Computed values

the gas-phase ligand exchange WO2Cl2 + Si2H6 → WH(O)2Cl + SiH3SiH2Cl
functional: CCSD(T)//ωB97X-D3(BJ)
remark: not checked against measurements; its basis overbinds saddles with such heavy atoms, so the barrier is probably too low
activation enthalpy at 298 K (from separated reactants, singlet path): 99.9 kJ/mol